Calculated properties

[optB88-vdW//rev-vdW-DF2] reaction Hf(cyclo[CCHCHCHCH])(Cp)* → Hf(Cp)* + cyclo[CCHCHCHCH]* on Si-terminated HfSi(210) (axes b < c < a) (remark: this method puts whole depositions too far uphill): reaction energy relative to isolated adsorbed species, without coadsorbate interactions = 0.29 eV
[r²SCAN+rVV10] amorphous TiO2, reaction Ti-O + H2S → Ti-SH + H-O of one molecule with one Ti-O bond, at one 1.96 Å bond picked as typical, with the attacked Ti bonded to 6 O, and the leaving O to 3 Ti at angles of 99° and 102° to the bond (remark: this method missed its lab check on reaction energies; a learned potential made the glass; other bonds change too; the search is unsure in glasses with a metal; the attacked bond doesn't fully break): ΔE_r with respect to the isolated gas molecule and the empty glass host (exothermic if < 0) = 2.38 eV